{"compound": "O3 bound to hydroxylated monoclinic HfO2(-111), areal OH densities: terminal 2.3/nm², bridging 2.3/nm²", "system": "coverage 0.76 × 10¹⁴ cm⁻², molecular state", "method": "r2SCAN+rVV10", "adsorbate net charge from Bader analysis [e]": -0.27, "vacuum energy level shift on adsorption [eV]": -0.13}
{"compound": "electron-impact ion-pair formation from gas-phase C6F12O giving rearranged CF3CF2C(O)C(CF3)2⁺ and F⁻", "system": "parent molecule: perfluoro(2-methyl-3-pentanone)", "method": "PBE0-D3(BJ)//ωB97X-D3(BJ)", "remark": "not checked against measurements", "0 K thermochemical threshold energy [eV]": 9.25}
{"compound": "the gas-phase dissociative ionization e⁻ + RhCp(CO)(py) → RhCp(CO)⁺ + pyridine + 2 e⁻", "system": "py: pyridine", "method": "ωB97M-V//ωB97X-D3(BJ)", "remark": "not checked against measurements", "0 K thermochemical threshold energy [eV]": 8.18}
{"compound": "single-atom Mo adsorbate on the S face of unsupported Janus 2H MoSSe monolayer", "method": "HSE06", "remark": "the same atoms are lower as another defect; such sites, shapes and spins missed their lab check", "net spin magnetic moment (q = +1) [Bohr magnetons]": 5, "net spin magnetic moment (q = 0) [Bohr magnetons]": 4}
{"compound": "4H-SiC(000-1) slab with the remaining surface sites capped by H atoms", "system": "reaction H(g) + SiH2Cl* → SiH2* + HCl(g) (abstraction by a radical) at a surface C atom, one C neighbour carrying H, 0.98 nm² slab cell", "method": "rev-vdW-DF2//r2SCAN+rVV10", "remark": "r2SCAN+rVV10 missed its lab check on barriers", "forward barrier from the adsorbed state [eV]": 0.37, "transition-state energy relative to the separated reactants [eV]": 0.27, "reverse barrier from the adsorbed products [eV]": 0.37, "overall activation energy (maximum energy increase from any state to any later state, including desorption) [eV]": 0.37}
{"compound": "rocksalt ScS", "space_group": "Fm-3m", "system": "geometry optimized at the r²SCAN level", "method": "r2SCAN", "ballistic-limit conductance per cross-sectional area, current crossing the (001) plane [×10¹⁵ S/m²]": 0.801, "ballistic-limit conductance per cross-sectional area, current crossing the (110) plane [×10¹⁵ S/m²]": 0.881, "ballistic-limit conductance per cross-sectional area, current crossing the (111) plane [×10¹⁵ S/m²]": 0.915}
{"compound": "amorphous In-Ga-Zn oxide (In:Ga:Zn = 4:2:3)", "system": "In atom (bonded to 5 O at 2.09 to 2.24 Å), defect-free, quenched sample 5", "method": "r2SCAN with semicore states", "remark": "such values missed their lab check, which had only other elements; a learned potential made the glass", "QCC C_Q for In-115 [MHz]": 191}
{"compound": "a-SiO2 with 1.4 free OH/nm²", "system": "one impact of a neutral 5 eV H atom, normal incidence, impact parameters 0.34 Å to O (0.6 Å deep) and 1.46 Å to Si (1.2 Å deep), slab at 0 K, depth measured from the topmost host atom, positive inward", "method": "r2SCAN molecular dynamics", "remark": "one trajectory, not a mean; a learned potential made the glass", "nearest-neighbor distance of the projectile at t = 0.3 fs [Å]": 2.82, "nearest-neighbor distance of the projectile at t = 2.3 fs [Å]": 2.20, "nearest-neighbor distance of the projectile at t = 4.4 fs [Å]": 1.58, "nearest-neighbor distance of the projectile at t = 6.7 fs [Å]": 1.00, "nearest-neighbor distance of the projectile at t = 8.2 fs [Å]": 0.77, "nearest-neighbor distance of the projectile at t = 9.9 fs [Å]": 1.02}
{"compound": "the gas-phase reaction InCl2(OSiH3) → InCl(OSiH3) + Cl", "method": "r2SCAN-D4//PBE0-D3(BJ)", "remark": "not checked against measurements", "DH_298 (bond dissociation enthalpy) [kJ mol⁻¹]": 353.1}
{"compound": "amorphous ZrO2 network", "system": "reaction Zr-O + H2O → Zr-OH + H-O of one molecule with one Zr-O bond, local geometry of one site selected for a low transition state: Zr–O 1.99 Å, Zr–O–Zr 119°, 6 O nearest neighbours at the attacked Zr, 2 Zr at the leaving O", "method": "transition-state theory on r2SCAN+rVV10", "remark": "not checked against measurements; a learned potential made the glass; other bonds change too; rough, as the saddle's unstable mode wasn't resolved; the attacked bond doesn't fully break; no tunnelling or back reaction", "base-10 logarithm of the ZPE-inclusive rate prefactor in s⁻¹ at 25 °C": 13.4, "base-10 logarithm of the ZPE-inclusive rate prefactor in s⁻¹ at 400 °C": 13.2, "base-10 logarithm of the ZPE-inclusive rate prefactor in s⁻¹ at 900 °C": 13.1}
{"compound": "HfO2 in the tetragonal P42/nmc structure with Nd replacing 12.5% of the cations, charge-balanced by vacancies on 3.12% of the O sites", "system": "fully relaxed, single Hf28Nd4O62 SQS", "method": "HSE06 on r2SCAN+rVV10 geometries", "remark": "not checked against measurements; the polar phase is strongly distorted; the tetragonal cell is distorted, and is tetragonal only on average; 4f levels left out", "ΔE_HOMO relative to the polar Pca2_1 phase, aligned at the anions [eV]": -0.08, "lowest unoccupied level relative to that of the polar Pca21 phase, aligned at the anions [eV]": 0.12}
{"compound": "ion-pair production in the gas phase (e + ZrF2(NH2) → ZrF(NH2)⁺ + F⁻ + e)", "method": "PBE0-D3(BJ)//ωB97X-D3(BJ)", "remark": "not checked against measurements", "0 K thermochemical threshold energy [eV]": 10.14}